DFT results

Task: estimate the r2SCAN result for an O atom (bonded to 1 In and 3 Zn; 2.63 Å from the defect) at an O vacancy (charge 0; the missing O was bonded to 1 In and 3 Zn; nearest metals Zn at 1.6 Å, In at 1.7 Å, Zn at 1.8 Å, Zn at 2.8 Å and Zn at 3.3 Å) in InGaZnO₄ with an amorphous structure (remark: such values missed their lab check; a learned potential made the glass; includes a lasting rearrangement of the glass; the sign means little, as η is near 1).
Answer: quadrupole coupling C_Q of ¹⁷O -1.56 MHz and field-gradient asymmetry η 0.98